Simulation summary

When orthorhombic FeCoB2 in Amm2, #38 (-1% uniaxial strain parallel to [100]) is calculated with DFT (LDA), the density of states within about 0.2 eV of the Fermi level is 0.655 states/eV per atom, the mean Fermi velocity is 2.066 10⁵ m/s, the spin polarisation near the Fermi level is -33.95 % and the largest spin moment on one atom is 0.890 μB. We ran DFT-PBE on monoclinic NbWSi4 in C2/m, #12 and found that its density of states within about 0.2 eV of the Fermi level is 0.263 states/eV per atom. When TaVN2 in P4/mmm is calculated with DFT (r2SCAN), the density of states within about 0.2 eV of the Fermi level is 0.502 states/eV per atom, the mean Fermi velocity is 4.389 10⁵ m/s, the spin polarisation near the Fermi level is 40.18 % and the largest spin moment on one atom is 1.958 μB. We ran DFT (r2SCAN) on cubic ScLaCrGa6 in F-43m, #216 (using the SmLaCrGa6 cell parameters) and found that its density of states within about 0.2 eV of the Fermi level is 0.402 states/eV per atom, its spin polarisation near the Fermi level is -2.19 % and its largest spin moment on one atom is 3.023 μB. We ran vdW-DF-cx on orthorhombic TiTaSiGe in Pmmm, #47 (-4.5% biaxial (001) strain at constant perpendicular cell length) (remark: doubtful: the average over energy may be far from the value at the Fermi level itself, and can even change the other way) and found that its density of states within about 0.2 eV of the Fermi level is 0.471 states/eV per atom. We ran DFT-PBEsol on orthorhombic HfTiSi2 in Pmn21, #31 (uniaxial strain ∥ [100]: +2%, transverse dimensions constant) and found that its density of states within about 0.2 eV of the Fermi level is 0.268 states/eV per atom, its energy relative to the unstrained cell is 4.917 meV/atom and its uniaxial stress, positive in tension is 5.179 GPa. When MnP-type iron monophosphide is calculated with DFT-PBE (remark: doubtful), the density of states within about 0.2 eV of the Fermi level is 0.233 states/eV per atom. We ran r2SCAN+D3(BJ) on monoclinic AuGaSSe in Cm, #8 ((001) biaxial strain, ε = -1%) (remark: doubtful) and found that its density of states within about 0.2 eV of the Fermi level is 0.087 states/eV per atom. When orthorhombic VTaO4 in Cmmm, #65 (at 20 GPa) is calculated with MS2, the density of states within about 0.2 eV of the Fermi level is 0.276 states/eV per atom, the spin polarisation near the Fermi level is 73.03 % and the largest spin moment on one atom is 1.676 μB. When rhombohedral ZnPtAs2 in R3m, #160 is calculated with DFT (r2SCAN), the density of states within about 0.2 eV of the Fermi level is 0.500 states/eV per atom and the mean Fermi velocity is 5.895 10⁵ m/s. We ran rSCAN on trigonal ReMoSSe3 in P3m1, #156 and found that its density of states within about 0.2 eV of the Fermi level is 0.489 states/eV per atom. We ran DFT-PBE on monoclinic Ta2Ru2NiCo3 in C2/m, #12 and found that its density of states within about 0.2 eV of the Fermi level is 1.000 states/eV per atom.